Simulation summary

wurtzite beryllia by evGW0 from r²SCAN => lowest direct quasiparticle bandgap at the evGW₀ level 11.51 eV [experiment: band gap 10.5 eV (wurtzite, approximate value)]
Mg₂P₂Se₆ (space group R-3) by evGW0 from r²SCAN => lowest direct quasiparticle bandgap at the evGW₀ level 3.78 eV
Sc₂TeS₂ (space group Immm) by evGW0 from r²SCAN => lowest direct quasiparticle bandgap at the evGW₀ level 2.68 eV
Sr2ZnS3 (space group Pnma) by evGW0 from r²SCAN => lowest direct quasiparticle bandgap at the evGW₀ level 4.29 eV
K₂MgCl₄ (space group I4/mmm) by evGW0 from r²SCAN => lowest direct quasiparticle bandgap at the evGW₀ level 8.94 eV
CrVO4-type indium orthovanadate by evGW0 from r²SCAN => lowest direct quasiparticle bandgap at the evGW₀ level 5.83 eV
bixbyite indium sesquioxide by evGW0 from r²SCAN => lowest direct quasiparticle bandgap at the evGW₀ level 3.05 eV [experiment: band gap 2.89 eV]
AlGeTe₃ (space group P-31m) by evGW0 from r²SCAN => lowest direct quasiparticle bandgap at the evGW₀ level 1.82 eV
AgCdInS3 (space group I-42d) by evGW0 from r²SCAN => lowest direct quasiparticle bandgap at the evGW₀ level 1.80 eV
Sr₃Ga₂N₄ (space group Pnna) by evGW0 from r²SCAN => lowest direct quasiparticle bandgap at the evGW₀ level 3.14 eV
Na₃SnO₃(NH₂) (space group P-1) by evGW0 from r²SCAN => lowest direct quasiparticle bandgap at the evGW₀ level 5.45 eV
Cd₂Si₂AsP₃ (space group C2) by evGW0 from r²SCAN => lowest direct quasiparticle bandgap at the evGW₀ level 2.09 eV